DFT results

β-Ga2O3 (C2/m) with substitutional Re_Ga at a concentration of 1.6×10²¹ cm⁻³ (4.17% of Ga sites), ordered array of neutral impurities, 6 nearest-neighbor O, pure host's r2SCAN lattice, local symmetry C_s, spin-orbit coupling neglected
functional: HSE06 on r2SCAN geometries
remark: not checked against measurements
calculated mean energy of the minority-spin Re d level in the gap (above the valence band edge): 4.04 eV
calculated bottom of the minority-spin Re d level in the gap (above the valence band edge): 4.01 eV
calculated top of the minority-spin Re d level in the gap (above the valence band edge): 4.08 eV
filling of the minority-spin Re d level in the gap: 100 %
share on Re of the minority-spin Re d level in the gap: 83 %